{"compound": "wurtzite CdS", "system": "Br_S defect, 25% Br substitution", "method": "PBE+D3", "remark": "doubtful", "net spin moment of the cell [μB]": 0.203, "largest spin moment on one atom [μB]": 0.126}
{"compound": "YSc2In2N5", "space_group": "No. 12", "system": "V_N[0] defect (next to 3 In, 1 Sc and 2 Y), 30 atoms per supercell", "method": "PBEsol", "remark": "doubtful", "net spin moment of the cell [μB]": 0.349, "largest spin moment on one atom [μB]": 0.016}
{"compound": "InGaSe2", "space_group": "R3m", "system": "Pb substituting for Ga, 14.3% Pb", "method": "PBE+D3(BJ)", "remark": "doubtful: the moment doesn't fit the electron count, so bands are partly filled on this k-mesh", "net spin moment of the cell [μB]": 0.549, "largest spin moment on one atom [μB]": 0.063}
{"compound": "reidite (ZrSiO4)", "space_group": "No. 88", "system": "N_O defect, 3.12% N substitution", "method": "r2SCAN", "net spin moment of the cell [μB]": 1, "largest spin moment on one atom [μB]": 0.535}
{"compound": "Mo2S3Se", "space_group": "No. 156", "system": "Mo_i[0] defect, 24 atoms per supercell", "method": "PBE0", "remark": "doubtful", "net spin moment of the cell [μB]": 0.500, "largest spin moment on one atom [μB]": 0.147}
{"compound": "GaAl4PAs4", "space_group": "No. 160", "system": "Ge_As defect (site 2 of 4), 1-in-16 replacement", "method": "PBEsol", "remark": "doubtful: the moment doesn't fit the electron count, so bands are partly filled on this k-mesh", "net spin moment of the cell [μB]": 0.556, "largest spin moment on one atom [μB]": 0.095}
{"compound": "Ga2TeSe", "space_group": "No. 186", "system": "As_Se defect, 1-in-8 replacement", "method": "revPBE+D3(BJ)", "remark": "doubtful: the moment doesn't fit the electron count, so bands are partly filled on this k-mesh", "net spin moment of the cell [μB]": 0.555, "largest spin moment on one atom [μB]": 0.042}
{"compound": "Li2PNO6", "space_group": "No. 155", "system": "Pt_Li defect, 25% Pt substitution", "method": "r2SCAN", "net spin moment of the cell [μB]": 1.08, "largest spin moment on one atom [μB]": 0.955}
{"compound": "Cd5S4Se", "space_group": "No. 8", "system": "As_S defect (site 1 of 4), 1-in-12 replacement", "method": "r2SCAN", "remark": "doubtful: the moment doesn't fit the electron count, so bands are partly filled on this k-mesh", "net spin moment of the cell [μB]": 0.556, "largest spin moment on one atom [μB]": 0.128}
{"compound": "AgInCr2O8", "space_group": "No. 82", "system": "H_i[0] defect, 24 atoms per supercell", "method": "revPBE", "remark": "doubtful: the moment doesn't fit the electron count, so bands are partly filled on this k-mesh", "net spin moment of the cell [μB]": 0.823, "largest spin moment on one atom [μB]": 0.534}
{"compound": "ZnS", "space_group": "No. 44", "system": "V_Zn[0] defect, 32-atom supercell at +0.75% (110) epitaxial strain", "method": "PBEsol", "remark": "doubtful: the moment doesn't fit the electron count, so bands are partly filled on this k-mesh", "net spin moment of the cell [μB]": 0.889, "largest spin moment on one atom [μB]": 0.088}
{"compound": "SnSiO4", "space_group": "Cmmm", "system": "N substituting for O (next to 1 Si), under +0.8% of biaxial strain in the (001) plane ({001} on the underlying tetragonal axes), 1 in 16", "method": "PBEsol", "net spin moment of the cell [μB]": 1}